When bulkward diffusion of H at C54-phase TiSi₂(131) (Si/Ti termination) (axes a < b < c, the most weakly bound atom of an adsorbed layer of 9.5 H atoms/nm² (7 per cell), with the others left on the surface, from its most stable site on the surface to that up to 2.15 Å deep, no tunneling) is calculated with BEEF-vdW + harmonic transition-state theory on rescaled rev-vdW-DF2 geometries and vibrations (remark: not checked against measurements), the lg(k/s⁻¹) at 200 °C is 2.4, the lg(k/s⁻¹) at 300 °C is 4.3 and the lg(k/s⁻¹) at 400 °C is 5.6.